[HSE06@PBE] Y6InAlN8 (space group C2/m): calculated largest energy gap near the Fermi level = 1.797 eV, calculated energy separation between the highest filled and lowest empty states = 1.797 eV
[RPBE] monoclinic Hf2ZrTiO8 (space group Pm, no. 6), neutral Ti interstitial, 24-atom simulation cell: calculated largest energy gap near the Fermi level = 2.787 eV, calculated energy separation between the highest filled and lowest empty states = 0.284 eV
[HSE06@PBE] B3 aluminum arsenide: calculated largest energy gap near the Fermi level = 2.095 eV, calculated energy separation between the highest filled and lowest empty states = 2.095 eV; vs observed: band gap 2.15 eV (zincblende, 300 K, indirect, excitonic gap, photoluminescence)
[r2SCANh] rhombohedral ScCl3 (scandium chloride) (space group R-3, no. 148), biaxially strained by +1.5% in the (0001) plane: calculated largest energy gap near the Fermi level = 4.961 eV, calculated energy separation between the highest filled and lowest empty states = 4.961 eV
[PBE0@PBE] monoclinic K2Se3 (potassium triselenide) (space group Cc, no. 9), substitutional As impurity at the Se site (5-fold site), 1 out of 18: calculated largest energy gap near the Fermi level = 1.516 eV, calculated energy separation between the highest filled and lowest empty states = 1.516 eV, total magnetization of the cell = 1 μ_B, largest on-site spin moment = 0.189 μ_B
[PBE] hexagonal TiSiC2 (space group P63mc, no. 186): calculated largest energy gap near the Fermi level = 1.025 eV, calculated energy separation between the highest filled and lowest empty states = 1.025 eV
[PBEsol+D3] spinel cadmium thioaluminate: calculated largest energy gap near the Fermi level = 2.526 eV, calculated energy separation between the highest filled and lowest empty states = 2.526 eV; vs observed: CdAl2S4 (tetragonal, I-4): band gap 4.2 eV (approximate)
[HSE06@PBE] orthorhombic HfSn3O8 (space group Pmmm, no. 47): calculated largest energy gap near the Fermi level = 3.048 eV, calculated energy separation between the highest filled and lowest empty states = 3.048 eV
[HSE06+D3(BJ)-ATM] rhombohedral Ge2SiN4 (space group R3m, no. 160): calculated largest energy gap near the Fermi level = 3.114 eV, calculated energy separation between the highest filled and lowest empty states = 3.114 eV
[AM05] monoclinic Lu4S5O (space group C2, no. 5): calculated largest energy gap near the Fermi level = 2.287 eV, calculated energy separation between the highest filled and lowest empty states = 2.287 eV
[HSE06] orthorhombic HfWO5 (space group Pmc21, no. 26), neutral interstitial Xe atom, 28-atom simulation cell: calculated largest energy gap near the Fermi level = 3.593 eV, calculated energy separation between the highest filled and lowest empty states = 3.593 eV
[LDA] trigonal Mg2H2O3 (space group P-3m1, no. 164), neutral O interstitial, 28-atom simulation cell: calculated largest energy gap near the Fermi level = 4.186 eV, calculated energy separation between the highest filled and lowest empty states = 4.186 eV